crystal, symmetry, system, theory, formation energy [eV/atom]
intermetallic Ir3Sn, Pm-3m, -, RPA@r2SCAN, 0.0
intermetallic Ba3PtPd4Au4, P2, 2/2 superlattice, hybrid DFT (HSE06), -0.7